Compound  Symmetry  System  lab value  Theory  Remark  net magnetization [Bohr magnetons per atom]
Fe₂Na₂KF₇  I4/mmm, no. 139  -  -  r2SCAN meta-GGA  -  0.00
CoPd  P3m1, no. 156  -  CoPd (Fm-3m): saturation moment per atom 1.16 μB (extrapolated to 0 K and infinite field, magnetic induction)  DFT-LDA  -  1.03
MnCaSi  P4/nmm, no. 129  -0.75% uniaxial strain along [001]  -  r2SCAN meta-GGA  -  0.82
InMn₃N  Pm3̄m, no. 221  -  saturation moment per atom 0.618 μB (perovskite, ferromagnetic, per Mn atom)  HSE06 hybrid DFT  -  1.91
ReWSSe₃  P3m1, no. 156  at 2 GPa  -  PBE+D3(BJ)  -  0.00
V₂O₂Se  I4₁md, no. 109  at 3 GPa  -  DFT (PBEsol)  -  0.29
NiMnSSe  Pmc2₁, no. 26  +1% uniaxial strain along [100]  -  DFT (PBEsol)  -  0.75
CrI₂  P2₁, no. 4  +1.5% biaxial strain in the (010) plane  -  HSE06 hybrid DFT  -  0.00
CdCuO2  P3m1  -  -  DFT-LDA  -  0.00
AlNiCo  I4mm, no. 107  +3% uniaxial strain along [110], other dimensions held  -  DFT (PBE)  -  0.41
MnTiS₄  P2₁/c, no. 14  -  -  WC  -  0.32
Mn₃RhO₆  P2₁/c, no. 14  -  -  PBE+U  -  1.20
CrBiMoSb3  Pm  -  -  PW91  -  0.80
TiIn₂FeO₆  P6̄m2, no. 187  -  -  DFT (PBEsol)  -  0.46
CdCl2-type CoCl₂  -  +1.6% uniaxial strain along [11-20], other dimensions held  -  rVV10  -  1.00
NiPdMnFe  Pmmm, no. 47  -  -  DFT (PBE)  -  1.86
FeSb₂  I4/mcm, no. 140  -  -  DFT-LDA  not the ground state  0.57
PtRuCs₄F₁₂  P3̄m1, no. 164  -  -  HSE06+D3(BJ)  -  0.11
PdCoFe₂  P4/mmm, no. 123  +1.6% uniaxial strain along [100], other dimensions held  -  RPBE  -  2.00
MoV₂WO₁₀  P4̄, no. 81  -1% uniaxial strain along [100]  -  HSE06 hybrid DFT  -  0.14
MnTiCa₂O₆  Fm3̄m, no. 225  on the lattice of Sr2TiMnO6  -  DFT (PBEsol)  -  0.30
YGeVO₅  P1̄, no. 2  -  -  PBE+U  -  0.25
Sn₂Mn₃Ta₃  P6̄m2, no. 187  -  -  AM05  -  0.62
BaMoP2O8  C2/m  +1.6% biaxial strain in the (001) plane  -  DFT-LDA  -  0.17
VSnSe4  P3m1  at 1.5 GPa  -  DFT (PBE)  -  0.19
Ni₃Pd₃CoMn  P4̄m2, no. 115  +1% biaxial strain in the (001) plane  -  r2SCAN+rVV10  -  1.14
MnBaO₃  R3m, no. 160  +1.5% biaxial strain in the (0001) plane  -  optB88-vdW  -  0.20
WFe  Cmmm  -2.4% biaxial strain in the (001) plane  -  r2SCAN meta-GGA  -  0.00
RuTi₂HfO₈  Pm, no. 6  -  -  r2SCAN meta-GGA  -  0.17
BiGaFe₆  P6̄m2, no. 187  spins alternating (0001) planes  -  PW91  -  0.04
VHfO₄  Pc, no. 7  -3% biaxial strain in the (001) plane, other dimensions held  -  DFT (PBEsol)  -  0.17
ReMnS₄  P2/m, no. 10  -  -  LAK  -  0.16